Simulation summary

At the r²SCAN level, an In atom (neighbours O at 2.12, 2.19, 2.20, 2.21 and 2.26 Å; H at 2.06 Å; nearest metal In at 3.22 Å; 2.06 Å from the defect) at interstitial H (charge -1; as H on metal; nearest metals In at 2.1 Å, In at 2.1 Å, Zn at 2.7 Å, Ga at 2.7 Å and In at 2.7 Å) in amorphous InGaZnO4 (a-InGaZnO4) (remark: not checked against measurements; a learned potential made the glass; usually not the lowest form at this charge; without the cell's charged background, about 0.2 eV higher per unit of positive charge; with the core hole its sign may differ) shows an In 1s binding energy shift without final-state effects, relative to the In average in the defect-free film of 0.25 eV and a change in the atom's initial-state In 1s binding energy on introducing the defect of -0.27 eV.